{"compound": "chalcopyrite silver indium telluride", "system": "+1.5% [110] uniaxial strain", "method": "PBEsol+D3(BJ)", "strain energy per atom [meV/atom]": 0.881, "longitudinal stress in uniaxial tension (+) or compression (−) [GPa]": 0.591}
{"compound": "SnMgCs₂Te₄", "space_group": "I4̄2m", "method": "HSE06", "computed bandgap [eV]": 1.9}